TiTaSi2 (Immm), (100) surface, 7.1 Å film
functional: PET-OMat-S (machine-learned potential)
surface energy γ: 1.82 J/m^2

(11-20)-oriented hexagonal MoIr surface (P-6m2), 5.5 Å thick film
functional: PW91
vacuum work function: 4.25 eV

BiSb (R3m), (11-20) surface, 4.5 Å film
functional: PBE
surface energy γ: 0.23 J/m^2

rhombohedral GeSb2Se4 (R3m)
functional: rev-vdW-DF2
remark: doubtful: the gap is so narrow that the bands may be inverted
conduction-band effective mass: 0.16 m₀

MnAu2 (I4/mmm), (110) surface, 11.8 Å film
functional: PBE
magnetic moment: 1.39 μB per atom

tetragonal LaBiAl2O6 (P4/mmm)
functional: r2SCAN
V/N: 10.7 Å³/atom

(100)-oriented tetragonal HfCoNiSi2 surface (I-4m2), 5.6 Å thick film
functional: vdW-DF-cx
magnetic moment: 0.00 μB per atom

orthorhombic Ag5Cl3IBr (Imm2)
functional: PBEsol
conduction-band effective mass: 0.21 m₀